| compound | symmetry | case | theory | remark | result |
|---|---|---|---|---|---|
| PdAuAgIn | I-4m2 | - | r2SCAN | - | density of states within about 0.2 eV of the Fermi energy 0.354 states/eV per atom; average electron speed at the Fermi level 10.35 10⁵ m/s |
| Zr2NbBi | P4/mmm | - | r2SCAN | - | heat of formation -0.25 eV atom⁻¹ |
| Fe5Al4Si | P4/mmm | - | SevenNet-0 (machine-learned potential) | without LO-TO splitting | ω_max(Γ) 300 cm-1 |
| ordered In₀.₂Ga₀.₂Al₀.₆P | R3m | (112̄0) facet, 3.9 Å slab | r2SCAN | - | ionization potential 6.10 eV |
| Ru₂Al₃ | I4/mmm | Ag-for-Ru substitution, substituted fraction x = 1/10 | mBEEF | - | density of states within about 0.4 eV of the Fermi energy 0.226 states/eV per atom |
| A15 Mo₃Ge | Pm3̄n | Co-for-Ge substitution, substituted fraction x = 1/8 | OFR2 | - | density of states within about 0.4 eV of the Fermi energy 0.569 states/eV per atom |
| V₃W₃Mo₂ | Immm | - | vdW-DF3-opt2 | - | density of states within about 0.2 eV of the Fermi energy 0.555 states/eV per atom |
| Y3AuZn2AlGa2 | Amm2 | - | MACE-MPA-0 (machine-learned potential) | - | compression modulus 79 GPa |